Computed values

[HSE] Cs(H2S)(SeH) (space group Pnma): E_f = -0.5 eV per atom
[HSE] Na13Nb4O17 (space group P-1): calculated Eg = 3.2 eV
[r²SCAN] CaY2V2Si3O12 (space group I41/acd): net magnetization = 0.0 μ_B/atom
[r2SCAN+rVV10] AgMg2GaSe4 (space group I-42m): shear modulus μ = 17 GPa, modulus of elasticity in tension = 46 GPa
[DD-RSH-CAM with spin-orbit coupling] δ′-SrSiO3: calculated DD-RSH-CAM minimum direct gap minus fundamental gap = 0.02 eV
[r²SCAN] Heusler Ni2TiGa (space group Fm-3m): shear modulus μ = 57 GPa, modulus of elasticity in tension = 154 GPa
[r²SCAN] Cu3Ga (space group Pmmn): E_f = -0.1 eV per atom
[r²SCAN] Ta3Be2Si (space group Pnma): E_f = -0.5 eV per atom
[r2SCAN+rVV10] Zn6As3Br2Cl (space group I212121): mass density = 4.70 g/cm3, decomposition energy (negative if stable) = 29 meV/atom, cohesive energy per atom = 2.49 eV per atom
[r2SCAN+U ΔSCF, scaled to measurement] LaP3N6 (space group Pa-3): estimated energy of the first Ce³⁺ 4f–5d absorption band = 3.97 eV
[the study of doping limits (r2SCAN+rVV10, against HSE06's band edges)] LuBi2InS6 (space group Pmn21): n-type doping limit (E_CBM − EF) = 0.03 eV
[r²SCAN] CoIrP (space group F-43m): bulk elastic modulus = 270 GPa